We ran GAM on TlNi$_3$O$_6$ (space group #12) and found that its calculated bandgap energy is 0.0 eV.

When Ta$_2$BSe$_2$ (space group #166) is calculated with r2SCAN+D3(BJ), the ΔE$_f$ is -0.9 eV atom⁻¹.

We ran r2SCAN+SOC on a (010)-oriented surface of Mg$_2$Y$_3$Au$_3$Zn (space group #38) (19.5 Å film) and found that its work function Φ is 3.4 eV.

We ran SevenNet-l3i5 (machine-learned potential) on MgLuAlO4 (space group R3m) and found that its elastic constant C$_{44}$ is 82.00 GPa, its VRH Poisson's ratio is 0.300, its polycrystalline longitudinal sound velocity is 6.519 km/s, its transverse acoustic velocity v$_T$ in polycrystalline form is 3.482 km/s and its Debye temperature Θ$_D$ from the average sound velocity is 510.3 K.

When ordered Ba$_{0.25}$Sr$_{0.75}$LaNSe (space group #1) is calculated with PET-OMat-S (machine-learned potential), the transverse acoustic velocity v$_T$ in polycrystalline form is 2.097 km/s and the Debye temperature Θ$_D$ from the average sound velocity is 228.0 K.

We ran DFT (PBEsol) on Sc$_3$Mn$_2$CuPb$_3$ (space group #38) (remark: doubtful: the cell and its end members may not have kept one structure) and found that its ΔH$_{mix}$ relative to ScCuPb (P-62m) and ScMnPb (P-62m) is 13.21 meV/atom.

When $\mathrm{Ni_{Ge}}$ in Cd$_2$GeAs$_4$ (space group #62) (1 in 4) is calculated with DFT-LDA (remark: doubtful), the calculated gap between the highest occupied and lowest unoccupied levels is 0.000 eV.

When YFeB (space group #129) is calculated with mBEEF, the density of states within about 0.2 eV of the Fermi energy is 0.670 states/eV per atom, the spin polarization near the Fermi level is -38.54 % and the maximum local spin moment is 1.227 Bohr magnetons.